We ran HSEsol on Mg5Sn3 (P4/mmm) and found that its calculated energy gap is 0.00 eV.
When A15 V3Au (Pm-3n) is calculated with PBEsol+DMFT, the maximum long-time d-shell magnetic moment in the paramagnetic phase is 0.543 Bohr magnetons, the maximum equal-time d-shell moment is 1.996 Bohr magnetons and the quasi-particle mass in units of the bare band mass is 1.531.
We ran HSE06 hybrid DFT on Sr2LiAgIn4Si2 (Amm2) and found that its average volume per atom is 24.2 Å³/atom.
When UBi2O6 (P-3m1) (+1% biaxial strain in the (0001) plane) is calculated with DFT (PBEsol), the total (electronic + ionic) dielectric constant is 42.4.
We ran r2SCAN meta-GGA on Ag2AuCu5 (Amm2) (at 5 GPa) and found that its average volume per atom is 13.3 Å³/atom.
We ran HSE06 hybrid DFT on BeZnO2 (I-42d) and found that its calculated direct band gap is 4.569 eV.
We ran DFT (PBEsol) on GaAl3PSb3 (R3m) and found that its formation energy is -0.13 eV per atom.
When Ba2LaRuO6 (R-3) (-0.8% uniaxial strain along [1-100]) is calculated with HSE06 hybrid DFT, the net spin moment is 0.30 μ_B/atom.
When V5Ta (P-62m) is calculated with r2SCAN meta-GGA, the formation energy is 0.30 eV per atom.
When LaLuGeN2O2 (P3m1) is calculated with HSE06 hybrid DFT, the calculated energy gap is 2.63 eV.
When KLiVF6 (P312) is calculated with CHGNet 0.3.0 (machine-learned potential) (remark: without LO-TO splitting), the top zone-centre optical mode is 573 cm^-1.
When CSe2 (Pbcn) is calculated with evGW0+BSE, the binding energy E_bind of the lowest momentum-direct exciton is 1.945 eV and the refractive index at λ = 589 nm from the Bethe–Salpeter equation is 1.965.
We ran DFT-LDA on NiIrPt (Imma) (at 4.5 GPa) and found that its electronic DOS in a window of about ±0.2 eV centered on the Fermi energy is 1.523 states/eV per atom.
We ran AM05 on Lu2SSe2 (Immm) (+2% uniaxial strain along [001], other dimensions held) and found that its average electron effective mass is 0.36 m_e.
When SrCaTi4O10 (P1) is calculated with HSE06 hybrid DFT, the maximum distance from Ti to its first-shell neighbors is 2.060 angstrom.
When Sn4S5Se2Te (P3m1) (-2.25% uniaxial strain along [11-20]) is calculated with rev-vdW-DF2, the electronic DOS in a window of about ±0.4 eV centered on the Fermi energy is 0.194 states/eV per atom, the strain energy per atom is 3.286 meV per atom and the uniaxial stress σ (positive in tension) is -1.906 GPa.